With HSE06 hybrid DFT, we obtain for O-site N neighboring Hf-site Sc in baddeleyite-type HfO<sub>2</sub> (charge +1, spin 1/2, on the O site with 3 Hf at a mean 2.08 Å, about C1 symmetry, nucleus: Hf with 7 O at 2.07 to 2.26 Å, 3.1 Å from the atom with the most spin) (remark: the isotropic part lacks core polarization) an A<sub>iso</sub>(¹⁷⁷Hf) of 18.3 MHz and a ¹⁷⁷Hf anisotropic hyperfine parameter b (A∥ = a + 2b) of 1.52 MHz.